At the Boltzmann equation in r2SCAN level, Li3Lu6Ag3Mg20S32 (space group R32) (temperature: 300) shows a mean lattice thermal conductivity in r2SCAN at 300 K of 1.37 W/(m K), a lattice thermal conductivity in its worst direction at 300 K by the Boltzmann equation in r2SCAN of 1.29 W/(m K), a ratio of the best direction's lattice thermal conductivity to the worst's at 300 K by the Boltzmann equation in r2SCAN of 1.18 and a mean width of the phonons, as a share of their frequency, in r2SCAN at 300 K of 4.9 %.